Simulation summary

[r2SCAN meta-GGA] sinoite (Si2ON2), Ga_Si: no. of unpaired electrons for defect charge 0 = 1, no. of unpaired electrons for defect charge -1 = 0.0, no. of unpaired electrons for defect charge -3 = 0.0
[PBEsol + dilute-defect thermodynamics with r²SCAN vibrations] YSi (Cmcm), Y vacancy (remark: the same calculation in r2SCAN missed its lab check on diffusion in compounds): base-10 logarithm of the equilibrium number of defects per lattice site at 400 °C in the stoichiometric compound = -16.5, lg cd at thermal equilibrium, 400 °C, +0.2 at.% Si off stoichiometry, cd per lattice site = -9.2, lg cd at thermal equilibrium, 400 °C, +0.2 at.% Y off stoichiometry, cd per lattice site = -30.5
[ωB97M-V//ωB97X-D3(BJ)] gaseous MoFCl3, name: trichlorofluoromolybdenum (remark: the singlet is spin-contaminated, so the true gap is probably about twice this): electronic energy difference (singlet minus triplet) = 0.33 eV
[B3LYP-D4/C-PCM with 12 explicit outer waters] aqueous [Ru(C3H3NS)(H2O)5]³⁺, octahedral, doublet, ligand bound by 1 ring N; ligand, in any protonation state: thiazole: mean coordination bond length ⟨Ru–N(ring)⟩ = 2.043 Å, ⟨r(Ru–OH2)⟩ = 2.062 Å, number of hydrogen bonds donated to outer-sphere water molecules = 10, number of HOH···solute hydrogen bonds from the outer waters = 0.00
[LDA on rescaled PBEsol geometries] (2 1 0) WSi2 surface, C11b structure, unreconstructed, vicinal to (110) (remark: not checked against measurements): surface energy γ = 2.82 J m-2
[HSE06 on r²SCAN geometries] low-density a-InGaZnO4 (ρ = 5.24 g/cm³), O atom (bonded to 1 In and 2 Zn at 1.91 to 2.05 Å), defect-free, quenched sample 1 (remark: such values missed their lab check; a learned potential made the glass; the sign means little, as η is near 1): ¹⁷O quadrupolar coupling constant C_Q = -4.58 MHz
[rev-vdW-DF2] the reaction CHOH* → CH* + OH* on Si/Ti-terminated Ti5Si3(0001) (remark: the program warned about an electronic state): length of the breaking C-O bond in the transition state = 1.79 Å, rigid-slab imaginary frequency at the first-order saddle point, given as a positive number = 402 cm^-1, net Bader charge on the adsorbate in the activated complex = -1.21 e, zero-point vibrational energy correction to the forward reaction barrier = -0.06 eV
[DD-RSH-CAM] CuAu-ordered GaAlAs2 (P-4m2), interstitial Ag, an ordered alloy (remark: a lower state may be missing; this method missed its lab check): most positive stable charge state = 1 e